Simulation summary

ZnGa2SnN4 in Pc, monoclinic by HSEsol -> formation energy from the elements -0.4 eV atom⁻¹
Ti3CO in C2/c, monoclinic by r²SCAN -> formation energy from the elements -1.6 eV atom⁻¹